Calculated properties

Si(100)(2×1)-Cl, one Cl atop each dimer atom, etch step (*Si)SiCl3 → *SiCl + SiCl2(g) (SiCl2 leaving; once the site has reacted with 2 HCl), 1.18 nm² slab cell by ωB97M-V//r2SCAN+rVV10 with a CCSD(T) cluster correction (remark: r2SCAN+rVV10 missed its lab check on barriers; includes the strain of a crowded layer) => activation energy E_a 1.93 eV, reverse barrier from the adsorbed products 0.94 eV
a-Al2O3 with a surface OH coverage of 7.2 per nm², reaction OH* + benzotriazole → C6H4N3* + H2O, in-plane cell area 1.11 nm² by rev-vdW-DF2//r2SCAN+rVV10 (remark: r2SCAN+rVV10 missed its lab check on barriers; a higher saddle may lie on the way; includes a surface proton's move; one patch of a glass that a learned potential made; other bonds change too; the slab has a lower form) => activation barrier from the adsorbed state 0.63 eV
GaN(0001), with three Cl for every four top Ga atoms, etch step *GaCl2 + *N + HF(g) + H2O(g) → *GaCl2-F + *N-H + H2O(g) (HF splitting its H-F bond over GaCl2 and N, with H2O as the proton's relay), 1.05 nm² slab cell by RPBE//r2SCAN+rVV10 (remark: not checked against measurements; a higher saddle may lie on the way; other bonds change too; the polar slab has an unscreened field; the saddle covers only a later part of the step) => activation energy from the adsorbed state 2.52 eV, transition-state energy vs. reactants at infinite separation 2.43 eV
bare NiO(100), etch step *Ni + *OH + HBr(g) → *Ni-Br + H2O(g) (HBr turning OH into H2O; once the site has reacted with 1 HBr), 1.38 nm² cell by ωB97M-V//r2SCAN+rVV10 (remark: not checked against measurements; a barrierless path may exist; no Hubbard U) => activation energy from the adsorbed state 0.92 eV, transition-state energy vs. reactants at infinite separation 0.35 eV, reverse barrier from the adsorbed products 0.15 eV